Computed values

Compound	Case	Functional	Remark	⁶⁹Ga quadrupole coupling constant [MHz]	Asymmetry parameter η	Spin density integrated over the atom's Voronoi cell [electrons]	PAW-sphere s spin population of the atom [electrons]	net p-electron spin within the atom's projector augmented-wave sphere [electrons]	d-orbital spin population in the atom's PAW sphere [electrons]
gallium nitride (GaN)	complex of Ga-site Sc and F in an interstitial position, charge 0, spin 1/2, about Cs symmetry, nucleus: Ga with 4 N at 1.95 Å, 1.95 Å from the atom with the most spin, mean of 2 alike	hybrid DFT (HSE06)	this charge is never the stable one	17.3	0.62	-0.007	-0.004	-0.010	0.004